compound & symmetry & case & method & remark & net magnetic moment [μB/atom] \\
\hline
Rb2LiNiF6 & Fm-3m & - & DFT-r2SCAN & - & 0.00 \\
PtCo2Ni & P4/mmm & - & WC & - & 1.17 \\
HfSnVTe6 & P3m1 & - & optB88-vdW & - & 0.16 \\
triclinic Au₄MnO₆W & P1̄ & - & PBE+U & - & 0.22 \\
tetragonal BaLuNi₂O₅ & P4/mmm & - & PBE+U & - & 0.33 \\
monoclinic Cd₁₃Fe & C2/m & - & DFT-PBEsol & - & 0.12 \\
rock-salt VO & Fm-3m & on the lattice of VN & DFT-PBEsol & - & 0.00 \\
magnesiocoulsonite (MgO₄V₂) & - & - & DFT (LDA) & not the ground state & 0.52 \\
orthorhombic HfP₂V & Imm2 & - & SCAN & - & 0.24 \\
tetragonal Co₃MnPt₂ & P4/mmm & - & DFT-PBEsol & - & 1.13 \\
cubic CrF₆InRb₂ & Fm3̄m & - & PBE+U & - & 0.00 \\
tetragonal O₆ScTiY₂ & I4/m & - & DFT-r2SCAN & - & 0.09 \\